{"formula": "bare (110) surface of RuO₂", "case": "ordered monolayer of the alcohol C4H10O (R-OH → RO* + H*, R = butyl, H* on a surface anion), surface density 5.1 molecules per nm², 2 in each cell", "xc": "rev-vdW-DF2", "remark": "this kind of calculation missed its lab check; r2SCAN+rVV10's magnetism here may be an artefact; such changes were mostly too negative; protons moved, so the layer isn't quite the equation's product; without spin, though the layer may be magnetic", "work function difference (coated minus uncoated) [eV]": -1.40}
{"formula": "(111) face of bare platinum", "case": "ordered monolayer of the amine C8H19N (R-NH2 → RNH2*, R = octyl), surface density 3.75 molecules per nm², 1 in each cell", "xc": "rev-vdW-DF2", "remark": "this kind of calculation missed its lab check; such changes were mostly too negative", "work function difference (coated minus uncoated) [eV]": -3.16}
{"formula": "bare NiAl(110)", "case": "ordered monolayer of the sulfonic acid C12H26O3S (R-SO3H → RSO3* + ½ H2, R = dodecyl), 4.33 molecules per nm², 1 per cell", "xc": "r2SCAN+rVV10 on rev-vdW-DF2 geometries", "remark": "this kind of calculation missed its lab check; such changes were mostly too negative", "work function difference (coated minus uncoated) [eV]": -1.50}
{"formula": "bare rutile TiO2(110)", "case": "ordered monolayer of the thiol C2H6S (R-SH → RS* + H*, R = ethyl, H* on a surface anion), 3.49 molecules per nm², 2 per cell", "xc": "r2SCAN+rVV10 on rev-vdW-DF2 geometries", "remark": "this kind of calculation missed its lab check; sensitive to the slab's thickness; such changes were mostly too negative; protons moved, so the layer isn't quite the equation's product", "coating-induced vacuum level shift without band bending [eV]": -1.28}
{"formula": "bare (110) surface of RuAl", "case": "ordered monolayer of the thiol C12H23F3S (R-SH → RS* + ½ H2, R = 12,12,12-trifluorododecyl), surface density 3.99 molecules per nm², 1 in each cell", "xc": "r2SCAN+rVV10 on rev-vdW-DF2 geometries", "remark": "this kind of calculation missed its lab check; r2SCAN+rVV10's magnetism here may be an artefact; such changes were mostly too negative", "work function difference (coated minus uncoated) [eV]": -0.04}
{"formula": "(111) face of bare aluminum", "case": "ordered monolayer of the thiol C7H8S (R-SH → RS* + ½ H2, R = benzyl), surface density 3.63 molecules per nm², 1 in each cell", "xc": "optB88-vdW on rev-vdW-DF2 geometries", "remark": "this kind of calculation missed its lab check; such changes were mostly too negative; noisy by about 0.05 eV; a thicker slab binds a little more weakly", "work function difference (coated minus uncoated) [eV]": -0.66}
{"formula": "pristine (1̄11) facet of monoclinic-phase HfO₂", "case": "ordered monolayer of the carboxylic acid C7H5F9O2 (R-COOH → RCOO* + H*, R = 1H,1H,2H,2H-perfluorohexyl, H* on a surface anion), surface density 3.44 molecules per nm², 3 in each cell", "xc": "BEEF-vdW on rev-vdW-DF2 geometries", "remark": "this kind of calculation missed its lab check; such changes were mostly too negative", "coating-induced vacuum level shift without band bending [eV]": -0.64}
{"formula": "(111) face of bare silver", "case": "ordered monolayer of the phosphonic acid C6H7O3P (R-PO(OH)2 → RPO3* + H2, R = phenyl), surface density 3.47 molecules per nm², 1 in each cell", "xc": "BEEF-vdW on rev-vdW-DF2 geometries", "remark": "this kind of calculation missed its lab check; such changes were mostly too negative", "work function difference (coated minus uncoated) [eV]": 0.26}
{"formula": "bare GaN(10-10)", "case": "ordered monolayer of the alcohol C10H5F17O (R-OH → RO* + H*, R = 1H,1H,2H,2H-perfluorodecyl, H* on a surface anion), 2.03 molecules per nm², 1 per cell", "xc": "rev-vdW-DF2", "remark": "this kind of calculation missed its lab check; such changes were mostly too negative", "coating-induced vacuum level shift without band bending [eV]": 0.02}
{"formula": "bare Ni(111)", "case": "ordered monolayer of the carboxylic acid C13H26O2 (R-COOH → RCOO* + ½ H2, R = dodecyl), 5.5 molecules per nm², 2 per cell", "xc": "rev-vdW-DF2", "remark": "this kind of calculation missed its lab check; such changes were mostly too negative", "work function difference (coated minus uncoated) [eV]": -1.55}
{"formula": "bare wurtzite ZnO(101̄0)", "case": "ordered monolayer of the phosphonic acid C11H25O3P (R-PO(OH)2 → RPO3H* + H*, R = undecyl, H* on a surface anion), surface density 3.98 molecules per nm², 2 in each cell", "xc": "optB88-vdW on rev-vdW-DF2 geometries", "remark": "this kind of calculation missed its lab check; such changes were mostly too negative; a proton has passed between the heads, so the equation gives their average form", "coating-induced vacuum level shift without band bending [eV]": -0.27}
{"formula": "(111) face of bare rhodium", "case": "ordered monolayer of the phosphonic acid C10H6F17O3P (R-PO(OH)2 → RPO3* + H2, R = 1H,1H,2H,2H-perfluorodecyl), surface density 2.3 molecules per nm², 1 in each cell", "xc": "BEEF-vdW on rev-vdW-DF2 geometries", "remark": "this kind of calculation missed its lab check; such changes were mostly too negative", "work function difference (coated minus uncoated) [eV]": 0.63}
{"formula": "bare tetragonal SrTiO3(001), TiO2-ended", "case": "ordered monolayer of the carboxylic acid C7H6O2 (R-COOH → RCOO* + H*, R = phenyl, H* on a surface anion), 4.95 molecules per nm², 3 per cell", "xc": "rev-vdW-DF2", "remark": "this kind of calculation missed its lab check; such changes were mostly too negative", "coating-induced vacuum level shift without band bending [eV]": -1.13}
{"formula": "bare monoclinic WO3(001)", "case": "ordered monolayer of the thiol C7H8S (R-SH → RS* + H*, R = benzyl, H* on a surface anion), 3.69 molecules per nm², 2 per cell", "xc": "BEEF-vdW on rev-vdW-DF2 geometries", "remark": "this kind of calculation missed its lab check; such changes were mostly too negative; protons moved, so the layer isn't quite the equation's product", "coating-induced vacuum level shift without band bending [eV]": -1.98}
{"formula": "H/Ge(111) (1 ML, on-top sites)", "case": "ordered monolayer of the alkyne C14H26 (Ge-H* + R-C≡CH → Ge-CH=CHR*, R = dodecyl), surface density 3.61 molecules per nm², 1 in each cell", "xc": "rev-vdW-DF2", "remark": "this kind of calculation missed its lab check; such changes were mostly too negative", "coating-induced vacuum level shift without band bending [eV]": -0.86}
{"formula": "(110) face of bare tantalum", "case": "ordered monolayer of the carboxylic acid C7HF5O2 (R-COOH → RCOO* + ½ H2, R = pentafluorophenyl), surface density 3.26 molecules per nm², 2 in each cell", "xc": "rev-vdW-DF2", "remark": "this kind of calculation missed its lab check; such changes were mostly too negative; a carboxylate has bent over, and binds through its carbon too", "work function difference (coated minus uncoated) [eV]": 0.01}
{"formula": "bare WC(0001), ending in W", "case": "ordered monolayer of the thiol C18H38S (R-SH → RS* + ½ H2, R = octadecyl), surface density 3.9 molecules per nm², 2 in each cell", "xc": "r2SCAN+rVV10 on rev-vdW-DF2 geometries", "remark": "this kind of calculation missed its lab check; such changes were mostly too negative", "work function difference (coated minus uncoated) [eV]": -2.42}